{"compound": "ThTe3 (thorium tritelluride)", "space_group": "P21/m, #11", "method": "r2SCAN+rVV10", "occupied Te 5p band centre relative to the VBM [eV]": -1.92}
{"compound": "U3NaCs3S8", "space_group": "R-3m, #166", "method": "r2SCAN+rVV10", "occupied S 3p band centre relative to the VBM [eV]": -2.80}
{"compound": "Cs2HfI4Br2", "space_group": "C2/m", "method": "r2SCAN+rVV10", "occupied Br 4p band centre relative to the VBM [eV]": -1.97}
{"compound": "PuCa2LiTe4", "space_group": "P2/m, #10", "method": "r2SCAN+rVV10", "occupied Te 5p band centre relative to the VBM [eV]": -2.00}
{"compound": "BaPaS3", "space_group": "Pnma", "method": "r2SCAN+rVV10", "occupied S 3p band centre relative to the VBM [eV]": -3.47}
{"compound": "ZnTl2Br4", "space_group": "P21/m, #11", "method": "r2SCAN+rVV10", "occupied Br 4p band centre relative to the VBM [eV]": -1.58}
{"compound": "LuLiCs2As2", "space_group": "Ibam, #72", "method": "r2SCAN+rVV10", "occupied As 4s band centre relative to the VBM [eV]": -9.30, "per-atom electron population of the occupied As(4p) states": 4.4, "occupied As 4p band centre relative to the VBM [eV]": -1.18}
{"compound": "CsPb2InBr8", "space_group": "P-1", "method": "r2SCAN+rVV10", "occupied In 5s band centre relative to the VBM [eV]": -5.78, "per-atom electron population of the occupied In(5p) states": 1.5, "per-atom electron population of the occupied Br(4p) states": 5.4, "occupied Br 4p band centre relative to the VBM [eV]": -1.45}